[HSE] monoclinic HfO₂ (space group P2₁/c, #14), defect pair of a Sc-on-Hf substitution and an Al-on-Hf substitution, charge -1, spin 1/2, about C1 symmetry, nucleus: Hf with 7 O at 2.04 to 2.25 Å, 6.7 Å from the atom with the most spin (remark: this charge is never the stable one; the isotropic part lacks core polarization): isotropic ¹⁷⁷Hf hyperfine coupling a = 1.33 MHz, axial ¹⁷⁷Hf hyperfine coupling b (A∥ = a + 2b) = 0.17 MHz